Computed values

Compound & System & Method & Remark & s-projected atomic spin population (PAW sphere) [electrons] & p component of the local spin magnetization in the PAW sphere [electrons] & Spin-up minus spin-down d occupation in the atom's PAW sphere [electrons] \\
\hline
amorphous InGaZnO4 & In atom (neighbours O at 2.05, 2.11, 2.12, 2.27 and 2.33 Å; nearest metal Zn at 3.10 Å; 2.47 Å from the defect) at interstitial H (charge 0; as H on metal; nearest metals Zn at 1.8 Å, Zn at 2.4 Å, Ga at 2.4 Å, In at 2.5 Å and In at 2.9 Å) & LAK on r2SCAN geometries & a learned potential made the glass; this form is never the stable one in HSE06 & -0.004 & -0.001 & 0.003 \\